Compound	Case	Functional	Remark	Result
am-InGaZnO4	Ga atom (bonded to 4 O; 2.72 Å from the defect) at an O vacancy (charge +2; the missing O was bonded to 1 In and 2 Zn; nearest metals Zn at 2.0 Å, In at 2.2 Å, Zn at 2.4 Å, Ga at 2.7 Å and Ga at 2.7 Å)	r²SCAN	such values missed their lab check; a learned potential made the glass; the sign means little, as η is near 1	C_Q (e²qQ/h) of ⁷¹Ga 14.9 MHz; asymmetry parameter of the nuclear quadrupole interaction 0.92
surface-hydroxylated bixbyite-structured In2O3(111) bearing 3.4 bridge-bonded OH per nm²	surface O atom (bonded to H and 3 In; 0.8 Å below the adsorbate-free surface's top heavy atom) beside reacted acetic acid (split into C2H3O2 (on In) and H (on O)), surface coverage 0.56 nm⁻²	r²SCAN on r²SCAN+rVV10 geometries	other products may be lower	Bader charge on O in the ground state -1.31 e; final-state Bader charge of O, including the core-hole charge -0.86 e
Cu(100) with adsorbed RuO4 and no other surface species or termination layer	0.99 intact molecules per nm²	vdW-DF2	-	shortest interfacial O-Cu bond, adsorbate O to substrate Cu 1.98 angstrom
protonolysis reaction Nb(OH)3Cl2(g) + H2O(g) → Nb(OH)4Cl(g) + HCl(g)	-	PW6B95-D3(BJ)//ωB97X-D3(BJ)	the same calculation in ωB97M-V missed its lab check on activation energies; DFT didn't confirm the whole path	enthalpy of the singlet transition state for step 1 of 2 relative to the separated reactants at 298 K -1.2 kJ/mol
decomposition of N(CH3)2* to CH3NCH2* + H* over aluminum-terminated Al3Ta(110) with preadsorbed oxygen (8.6 atoms/nm²)	lateral cell area: 1.4 nm²	RPBE//rev-vdW-DF2	the layer has a lower arrangement that the search missed; the surface itself rearranges; counts from the reactant's rearranged layer; the search may have missed a lower arrangement of the layer	TS energy shift, covered minus clean surface, gas-referenced -0.21 eV
NHN on Ir(100)	-	optB88-vdW//rev-vdW-DF2	the same calculation in rev-vdW-DF2 missed its lab check	E_form using NH3 gas and H2 gas as references 0.75 eV
amorphous phase of In-Ga-Zn-O with 2:3:1 cation stoichiometry	O atom (bonded to 2 In, 1 Ga and 1 Zn; 3.67 Å from the defect) at interstitial H (charge -1; as a hydroxyl; nearest metals Ga at 2.3 Å, Zn at 2.5 Å, In at 2.6 Å, Ga at 3.1 Å and In at 3.1 Å)	LAK on r²SCAN geometries	such values missed their lab check; a learned potential made the glass; metals trap two of the electrons, and in HSE06 such forms are almost never as stable as charge +1; includes a lasting rearrangement of the glass	¹⁷O quadrupole coupling C_Q (eQV_zz/h) 2.39 MHz
a-In-Zn-O (cation ratio In:Zn = 1:2)	In atom (bonded to 5 O; 3.93 Å from the defect) at interstitial H (charge -1; as H on metal; nearest metals Zn at 1.7 Å, Zn at 1.8 Å, In at 2.9 Å, Zn at 3.0 Å and Zn at 3.2 Å)	LAK on r²SCAN geometries	such values missed their lab check, which had only other elements; a learned potential made the glass; usually not the lowest form at this charge; the sign means little, as η is near 1	¹¹⁵In quadrupolar coupling constant C_Q -145 MHz